First-principles data

| Crystal | Space group | Case | Method | ⟨δ(¹⁹F)⟩ [ppm] |
|---|---|---|---|---|
| BaPdF₄ | #131 | element: F | an NMR calculation (GIPAW in r2SCAN-L, calibrated on measured shifts) | -327 |
| BaKrF8 | P422 | element: F | an NMR calculation (GIPAW in r2SCAN-L, calibrated on measured shifts) | 767 |